1. VNi (P4/nmm), Ag substituting for Ni, 1 in 16: rMS-RPBEl electronic DOS in a window of about ±0.4 eV centered on the Fermi energy 0.930 states/eV per atom
2. Te2Ti (P6_3mc), S atom occupying a Te lattice site (site 1 of 2), on 1 of 16 sublattice sites: rev-vdW-DF2 electronic DOS in a window of about ±0.4 eV centered on the Fermi energy 0.529 states/eV per atom
3. VTaC2 (C2/m): GGA-PBEsol frequency of the lowest Γ-point optical mode (negative values denote imaginary frequencies) -77.75 cm⁻¹
4. Al3Cu2PtTi4 (Amm2): SOGGA11 (remark: doubtful: it includes the strain energy of another functional's geometry) energy relative to the composition-weighted average of Ti2CuAl2 and Ti2CuPt2 in their I4mm forms -30.23 meV atom⁻¹
5. AuBaMgSi2 (F222): HSE06 hybrid DFT electronic DOS in a window of about ±0.4 eV centered on the Fermi energy 0.245 states/eV per atom
6. Mo6NbW3 (P2_1/m), (100) surface plane, 14.9 Å thick layer: HSEsol electronic DOS in a window of about ±0.2 eV centered on the Fermi energy 0.523 states/eV per atom
7. Ca2HN (R-3m), neutral Ca-site vacancy, 28-atom simulation cell: r2SCAN meta-GGA calculated largest eigenvalue gap in the neighborhood of the Fermi level 1.790 eV, calculated E_gap (HOMO-LUMO) 0.606 eV
8. InNTi3 (R-3m), Cd atom occupying a Ti lattice site, on 1 of 21 sublattice sites: HSE06 hybrid DFT energy of substitution 2.20 eV
9. GeO8Zr3 (I-42m), neutral Ge-on-Zr antisite (4-fold site), 24-atom supercell, elemental reference states: HSE06 hybrid DFT (remark: doubtful: it includes the strain energy of another functional's geometry) formation energy 6.18 eV
10. Ru3Si2V (P4/mmm): GGA-PBEsol compression modulus 277 GPa
11. AuCu (I41/amd), (110) surface, 12.0 Å film: GGA-PBEsol surface formation energy 1.47 J m-2
12. BaFSbSe2 (P2_1/c), 2D slab, 1-layer slab: r²SCAN+rVV10 valence band maximum below the vacuum level 5.84 eV
13. Al3Ge2Mg3Pd (P-62m): optB88-vdW electronic DOS in a window of about ±0.4 eV centered on the Fermi energy 0.250 states/eV per atom
14. GaSi2Ta5 (I4/mcm), neutral Ta-site vacancy (4-fold site), 32-atom simulation cell: r2SCAN meta-GGA mean radial displacement of the defect's first coordination shell (positive outward) -0.157 Å, largest host-atom relaxation distance 0.167 Å
15. Ta2Mo (I4/mmm): PBEsol+DMFT largest long-lived d-shell local moment in the paramagnetic state 0.081 μB, largest instantaneous d-electron local moment 1.708 μB, effective mass enhancement 1.044
16. Al3FeSi2Ti3 (P31m), Ga atom occupying a Si lattice site, on 1 of 6 sublattice sites: PET-OMat-S (machine-learned potential) energy of substitution 0.37 eV
17. CaRuSn (P4/nmm), (100) surface plane, 13.5 Å thick layer: GGA-PBEsol electronic DOS in a window of about ±0.2 eV centered on the Fermi energy 0.657 states/eV per atom
18. NbNiTe5 (Cmcm): rVV10 calculated electronic band gap 0.00 eV
19. Ca2O7V2 (C2/m), (110) surface plane, 5.6 Å thick layer: HSE06 hybrid DFT electron affinity (EA) 2.89 eV
20. GaRhZn2 (P6_3/mmc), (0001) surface plane, 11.9 Å thick layer: TM (remark: doubtful: it includes the strain energy of another functional's geometry) surface formation energy 1.45 J m-2
21. Pt2TiZn2 (C2/m), (110) surface plane, 9.8 Å thick layer: HSEsol calculated electronic band gap 0.00 eV
22. Hf5TaRu6 (Immm), (001) surface, 20.3 Å film: SG4 (remark: doubtful: it includes the strain energy of another functional's geometry) surface formation energy 2.40 J m-2
23. BBaPRu2 (I4mm): r2SCAN meta-GGA ΔHf -0.74 eV atom⁻¹
24. akimotoite (MgSiO3) (R-3), Cr substituting for Si, 1 in 8: HSE06 hybrid DFT calculated E_gap (HOMO-LUMO) 2.663 eV, net spin magnetic moment per cell 2 μB, largest single-site spin moment (m_max) 1.999 μB